DFT results

We ran DFT-HSE06 on ScZnInO4 (space group R3m) and found that its calculated maximum gap around the Fermi energy is 3.649 eV and its calculated energy of the lowest unoccupied state relative to the highest occupied state is 3.649 eV.
When a neutral Cd_Hg center in trigonal CdHgZn2S4 (space group #156) (periodic cell with 32 atoms) is calculated with DFT-HSE06, the calculated maximum gap around the Fermi energy is 1.997 eV and the calculated energy of the lowest unoccupied state relative to the highest occupied state is 1.997 eV.
We ran MACE-MPA-0 (machine-learned potential) on the (11-20) surface of Pb5S3SeTe (space group R3m) (6.4 Å film) and found that its surface energy per unit area is 0.4 J m-2.
When monoclinic In2AlAs3 (space group #8) is calculated with PET-MAD-S 1.6+D3(BJ) (machine-learned potential), the volume is 26 Å³/atom.